DFT results

## NiAs-type AlP (#194)
rVV10 results
density of states within about 0.2 eV of the Fermi energy: 0.164 states/eV per atom
average v$_F$: 6.135 10⁵ m/s

## ScVO3 (Pnma), (001) surface, 5.0 Å film
HSE results
remark: doubtful: the result may have an error that comes from the set-up or the analysis
maximum local spin moment: 1.532 μB